Simulation summary

Calculations on the reaction Hf* + 4 F* + 2 HBr(g) → Hf vacancy + HfF2Br2(g) + 2 HF(g) at a top Hf atom (originally bonded to 5 F and 1 O) on amorphous HfO2 (6.7 F nm⁻²) (simulation cell with a 1.19 nm² cross-section parallel to the surface) with rev-vdW-DF2//r2SCAN+rVV10 (remark: r2SCAN+rVV10 missed its lab check on which materials etch; one patch of a glass that a learned potential made; the surface is metastable, as it has a lower form) yield an overall reaction energy, normalised to the number of atoms removed of 3.84 eV.
Calculations on the reaction Hf* + 4 F* + H(Me2amd)(g) → HfF3(Me2amd)(g) + HF(g) (Me2amd = N,N'-dimethylacetamidinate) at the added Hf atom (originally bonded to 6 F) on HfF4(100) with a single HfF4 unit added (simulation cell with a 1.52 nm² cross-section parallel to the surface) with RPBE//r2SCAN+rVV10 (remark: r2SCAN+rVV10 missed its lab check on which materials etch) yield an overall reaction energy, normalised to the number of atoms removed of 0.33 eV.
Calculations on the reaction Al* + 3 F* + 2 Sn(acac)2(g) → AlF(acac)2(g) + 2 SnF(acac)(g) at the added Al atom (originally bonded to 5 F) on α-AlF3(01-12) with one added AlF3 unit (1.92 nm² cell) with rev-vdW-DF2//r2SCAN+rVV10 (remark: r2SCAN+rVV10 missed its lab check on which materials etch) yield an overall reaction energy, normalised to the number of atoms removed of 1.46 eV.
With rev-vdW-DF2//r2SCAN+rVV10, we obtain for the reaction Ni* + 2 Cl* + PMe3(g) → Ni vacancy + NiCl2(PMe3)(g) at a top Ni atom (originally bonded to 5 Cl) on NiCl2(10-14) (1.44 nm² cell) (remark: not checked against measurements; a structure isn't fully relaxed; another spin state is close in energy; its electronic state is in doubt) an overall reaction energy, normalised to the number of atoms removed of 0.81 eV.